Computed values

r2SCAN gives ordered Ba$_{0.75}$Sr$_{0.25}$ in Immm, No. 71 a number of 5p electrons per barium atom in filled states of 6.0 and a barium 5p band centre (filled states only, Fermi level at zero) of -14.76 eV.
r2SCAN gives Sr$_{2}$Pt$_{4}$GeSb$_{3}$ in P$\bar{4}$m2, No. 115 a number of 5s electrons per antimony atom in filled states of 1.7, an antimony 5s band centre (filled states only, Fermi level at zero) of -10.17 eV, a number of 5p electrons per antimony atom in filled states of 3.6 and an antimony 5p band centre (filled states only, Fermi level at zero) of -3.96 eV.
r2SCAN gives Ca$_{2}$Rh$_{3}$P$_{3}$ in Immm, No. 71 a number of 4d electrons per rhodium atom in filled states of 8.4, a rhodium 4d band centre (filled states only, Fermi level at zero) of -2.90 eV, a number of 3p electrons per phosphorus atom in filled states of 3.8 and a phosphorus 3p band centre (filled states only, Fermi level at zero) of -4.40 eV.
r2SCAN+rVV10 predicts that C$_{26}$H$_{36}$Br$_{2}$N$_{4}$O$_{6}$ in P$\bar{1}$, No. 2 has a number of 2p electrons per nitrogen atom in filled states of 3.7, an occupied N 2p band center relative to the valence band maximum of -4.88 eV, a number of 4p electrons per bromine atom in filled states of 5.0 and an occupied Br 4p band center relative to the valence band maximum of -2.41 eV.